Simulation summary

According to DFT-r2SCAN, Ti$_{4}$Ge$_{2}$CO in #164 has a R at λ = 450 nm of 48 %, a R at λ = 550 nm of 54 %, a R at λ = 633 nm of 54 % and a R at λ = 650 nm of 55 %.

According to DFT-r2SCAN, La$_{2}$ScPd$_{3}$Sn$_{4}$ in #115 has a R at λ = 450 nm of 45 %, a R at λ = 550 nm of 50 %, a R at λ = 633 nm of 48 % and a R at λ = 650 nm of 49 %.